Computed values

Compound & Space group & Case & Functional & WF [eV] \\
\hline
tetragonal Sc$_{2}$CoZn(110) slab & P4/mmm, tetragonal & - & r2SCAN & 3.77 \\
orthorhombic V$_{3}$Mo$_{2}$B$_{6}$(111) slab & Cmmm, orthorhombic & - & r2SCAN & 4.67 \\
Na13Pb2 & P-1 & (11-2) surface & r2SCAN & 2.91 \\
tetragonal YCo$_{2}$B$_{2}$(116) slab & I4/mmm, tetragonal & no spin & r2SCAN & 3.68 \\
Hf2NiAs & P21/m & (10-1) surface, no spin & r2SCAN & 4.20 \\
D019 Ti$_{3}$Al(30$\bar{3}$1) slab & - & - & r2SCAN & 3.88 \\
Y2ZnSi3 & Fddd & (112) surface & r2SCAN & 4.11 \\
CsCl-type MnZn(110) slab & - & - & r2SCAN & 4.57 \\
orthorhombic FePd$_{4}$Pt$_{5}$(131) slab & Cmmm, orthorhombic & - & r2SCAN & 5.11 \\
orthorhombic Hf$_{2}$NbAl(221) slab & Cmcm, orthorhombic & - & r2SCAN & 4.22 \\
rhombohedral Co$_{4}$Ga$_{3}$Sn(11$\bar{2}$0) slab & R$\bar{3}$m, rhombohedral & - & r2SCAN & 4.64 \\
orthorhombic Tm$_{6}$Ni$_{2}$Hg(011) slab & Immm, orthorhombic & no spin & r2SCAN & 3.19 \\
tetragonal ZrTiAs(110) slab & I4/mmm, tetragonal & - & r2SCAN & 3.69 \\
A15 Nb$_{3}$Pt(100) slab & Pm$\bar{3}$n, cubic & - & r2SCAN & 4.11 \\
tetragonal Hf$_{2}$Ni(112) slab & I4/mcm, tetragonal & no spin & r2SCAN & 3.78 \\
tetragonal CaNi$_{2}$Ge$_{2}$(102) slab & I4/mmm, tetragonal & no spin & PBEsol & 3.69 \\